First-principles data

| formula | case | method | remark | result |
|---|---|---|---|---|
| gaseous Ti(NH3) | name: amminetitanium | G0W0@ωB97X-D3(BJ)//ωB97X-D3(BJ) | not checked against measurements | ionisation energy of occupied level 1, counted from the highest, degenerate levels grouped 5.1 eV; ionisation energy of occupied level 2, counted from the highest, degenerate levels grouped 5.7 eV; ionisation energy of occupied level 3, counted from the highest, degenerate levels grouped 7.2 eV; ionisation energy of occupied level 4, counted from the highest, degenerate levels grouped 13.5 eV; ionisation energy of occupied level 5, counted from the highest, degenerate levels grouped 18.2 eV; ionisation energy of occupied level 6, counted from the highest, degenerate levels grouped 29.2 eV |
| gaseous P(CF3) | name: (trifluoromethyl)phosphorus | G0W0@ωB97X-D3(BJ)//ωB97X-D3(BJ) | not checked against measurements | ionisation energy of occupied level 1, counted from the highest, degenerate levels grouped 10.7 eV; ionisation energy of occupied level 2, counted from the highest, degenerate levels grouped 12.2 eV; ionisation energy of occupied level 3, counted from the highest, degenerate levels grouped 12.8 eV; ionisation energy of occupied level 4, counted from the highest, degenerate levels grouped 15.4 eV; ionisation energy of occupied level 5, counted from the highest, degenerate levels grouped 16.0 eV; ionisation energy of occupied level 6, counted from the highest, degenerate levels grouped 16.6 eV |
| gaseous GeClI2 | name: chlorodiiodogermyl radical | G0W0@ωB97X-D3(BJ)//ωB97X-D3(BJ) | not checked against measurements | ionisation energy of occupied level 1, counted from the highest, degenerate levels grouped 8.9 eV; ionisation energy of occupied level 2, counted from the highest, degenerate levels grouped 10.0 eV; ionisation energy of occupied level 3, counted from the highest, degenerate levels grouped 10.3 eV; ionisation energy of occupied level 4, counted from the highest, degenerate levels grouped 10.6 eV; ionisation energy of occupied level 5, counted from the highest, degenerate levels grouped 11.0 eV; ionisation energy of occupied level 6, counted from the highest, degenerate levels grouped 11.2 eV |
| gaseous GaOI | name: iodooxogallium | G0W0@ωB97X-D3(BJ)//ωB97X-D3(BJ) | - | ionisation energy of occupied level 1, counted from the highest, degenerate levels grouped 10.1 eV |
| gaseous SiH3(iPr) | name: isopropylsilane | G0W0@ωB97X-D3(BJ)//ωB97X-D3(BJ) | - | ionisation energy of occupied level 1, counted from the highest, degenerate levels grouped 10.7 eV; ionisation energy of occupied level 2, counted from the highest, degenerate levels grouped 12.1 eV; ionisation energy of occupied level 3, counted from the highest, degenerate levels grouped 12.5 eV; ionisation energy of occupied level 4, counted from the highest, degenerate levels grouped 12.7 eV; ionisation energy of occupied level 5, counted from the highest, degenerate levels grouped 13.9 eV; ionisation energy of occupied level 6, counted from the highest, degenerate levels grouped 14.4 eV |
| gaseous GaH2Et | name: ethyldihydridogallium | G0W0@ωB97X-D3(BJ)//ωB97X-D3(BJ) | - | ionisation energy of occupied level 1, counted from the highest, degenerate levels grouped 10.0 eV |
| gaseous LaCl3 | name: lanthanum trichloride | G0W0@ωB97X-D3(BJ)//ωB97X-D3(BJ) | not checked against measurements | ionisation energy of occupied level 1, counted from the highest, degenerate levels grouped 11.4 eV; ionisation energy of occupied level 2, counted from the highest, degenerate levels grouped 11.8 eV; ionisation energy of occupied level 3, counted from the highest, degenerate levels grouped 12.3 eV; ionisation energy of occupied level 4, counted from the highest, degenerate levels grouped 23.3 eV; ionisation energy of occupied level 5, counted from the highest, degenerate levels grouped 23.9 eV; ionisation energy of occupied level 6, counted from the highest, degenerate levels grouped 27.6 eV |
| gaseous SiClBr2I | name: dibromochloroiodosilane | G0W0@ωB97X-D3(BJ)//ωB97X-D3(BJ) | - | ionisation energy of occupied level 1, counted from the highest, degenerate levels grouped 10.3 eV; ionisation energy of occupied level 2, counted from the highest, degenerate levels grouped 11.1 eV; ionisation energy of occupied level 3, counted from the highest, degenerate levels grouped 11.4 eV; ionisation energy of occupied level 4, counted from the highest, degenerate levels grouped 11.7 eV; ionisation energy of occupied level 5, counted from the highest, degenerate levels grouped 12.5 eV; ionisation energy of occupied level 6, counted from the highest, degenerate levels grouped 13.9 eV |
| gaseous InH(OtBu) | name: (tert-butoxo)hydridoindium | G0W0@ωB97X-D3(BJ)//ωB97X-D3(BJ) | not checked against measurements | ionisation energy of occupied level 1, counted from the highest, degenerate levels grouped 7.8 eV; ionisation energy of occupied level 2, counted from the highest, degenerate levels grouped 9.6 eV; ionisation energy of occupied level 3, counted from the highest, degenerate levels grouped 9.6 eV; ionisation energy of occupied level 4, counted from the highest, degenerate levels grouped 10.3 eV; ionisation energy of occupied level 5, counted from the highest, degenerate levels grouped 11.5 eV; ionisation energy of occupied level 6, counted from the highest, degenerate levels grouped 12.1 eV |
| gaseous PtOBr | name: bromooxoplatinum | G0W0@ωB97X-D3(BJ)//ωB97X-D3(BJ) | not checked against measurements; a ground state's spin is unsure; spin-contaminated | ionisation energy of occupied level 1, counted from the highest, degenerate levels grouped 10.2 eV; ionisation energy of occupied level 2, counted from the highest, degenerate levels grouped 10.2 eV; ionisation energy of occupied level 3, counted from the highest, degenerate levels grouped 10.6 eV; ionisation energy of occupied level 4, counted from the highest, degenerate levels grouped 10.8 eV; ionisation energy of occupied level 5, counted from the highest, degenerate levels grouped 11.1 eV; ionisation energy of occupied level 6, counted from the highest, degenerate levels grouped 11.2 eV |
| gaseous Co(CO)(NO)(SMe2) | name: carbonyl(dimethyl sulfide)(nitrosyl)cobalt | G0W0@ωB97X-D3(BJ)//ωB97X-D3(BJ) | not checked against measurements; spin-contaminated | ionisation energy of occupied level 1, counted from the highest, degenerate levels grouped 7.2 eV; ionisation energy of occupied level 2, counted from the highest, degenerate levels grouped 7.5 eV; ionisation energy of occupied level 3, counted from the highest, degenerate levels grouped 7.6 eV; ionisation energy of occupied level 4, counted from the highest, degenerate levels grouped 7.7 eV; ionisation energy of occupied level 5, counted from the highest, degenerate levels grouped 8.3 eV; ionisation energy of occupied level 6, counted from the highest, degenerate levels grouped 8.4 eV |
| gaseous B(SH) | name: (sulfanyl)boron | G0W0@ωB97X-D3(BJ)//ωB97X-D3(BJ) | - | ionisation energy of occupied level 1, counted from the highest, degenerate levels grouped 9.4 eV; ionisation energy of occupied level 2, counted from the highest, degenerate levels grouped 11.6 eV; ionisation energy of occupied level 3, counted from the highest, degenerate levels grouped 14.7 eV; ionisation energy of occupied level 4, counted from the highest, degenerate levels grouped 16.2 eV |